DFT results

compound  symmetry  case  functional  remark  result
monoclinic HfO₂  P2₁/c, No. 14  interstitial tantalum atom, net magnetization 0 μB (q = +1), 1 μB (q = 0)  DFT-HSE06  the host also self-traps holes; such values missed their lab check  FWHM at 0 K of the luminescence from hole capture by a centre of charge 0 0.38 eV
β-Si₃N₄  -  native nitrogen interstitial, N↑ − N↓ equivalent to 1 μB at q = -2 and 0 μB at q = -3, higher-lying local minimum at q = -2  HISS  one charge is never the lowest (negative U); an unsure charge correction; such values missed their lab check  full width at half maximum of the emission band at 0 K for electron capture at charge -2 0.66 eV; FWHM at 0 K of the luminescence from hole capture by a centre of charge -3 0.64 eV
4H-SiC  -  interstitial titanium atom, net magnetization 1 μB (q = +3), 2 μB (q = +2)  DD-r2SCAN  such values missed their lab check  full width at half maximum of the emission band at 0 K for electron capture at charge +3 0.41 eV